Computed values

Tricarbonyl(trimethylenemethane)ruthenium adsorbed on a full inhibitor layer of methanethiol (bound by MeSH → CH3S* + ½ H2; 6.3 per nm²), less one molecule per cell, on bare Ru(0001) (1.57 nm² cell) was studied in r2SCAN+rVV10, where its shortest distance from the molecule's H to an inhibitor's S equals 2.77 Å, its height of the precursor's Ru above the undisturbed layer's top heavy atom equals 3.0 Å and its net Bader charge of the adsorbed molecule equals -0.02 e.
Within r2SCAN+rVV10, tetrakis(dimethylamido)hafnium adsorbed on a full inhibitor layer of benzenethiol (bound by PhSH + OH* → C6H5S* + H2O; 4.2 per nm²), less one molecule per cell, on amorphous HfO2 with 6.7 OH per nm² (1.19 nm² cell) (remark: one patch of a glass that a learned potential made) is found to have a shortest distance from the molecule's H to an inhibitor's S of 2.82 Å, a height of the precursor's Hf above the undisturbed layer's top heavy atom of 1.0 Å and a net Bader charge of the adsorbed molecule of 0.00 e.